Calculated properties

DFT (PBE) run on InGaSe3 (P6_3/mmc) (remark: doubtful) finished: elastic tensor component C44 = 24.58 GPa, ν (Hill average) = 0.362, longitudinal wave speed cL in a polycrystal = 3.754 km/s, S-wave velocity of the polycrystalline material = 1.745 km/s, elastic-constant Debye temperature TD = 197.8 K
PET-OMat-S (machine-learned potential) run on ReMnAl2Ge2 (P-4m2) finished: elastic tensor component C44 = 56.74 GPa
MACE-MPA-0 (machine-learned potential) run on Ge2SSe (R-3m) finished: elastic tensor component C44 = 52.42 GPa, ν (Hill average) = 0.286, longitudinal wave speed cL in a polycrystal = 4.680 km/s, S-wave velocity of the polycrystalline material = 2.564 km/s, elastic-constant Debye temperature TD = 306.3 K
DFT (PBE) run on Pt (platinum) (Fm-3m) finished: elastic tensor component C44 = 80.36 GPa; vs lab value: C44 77 GPa (fcc)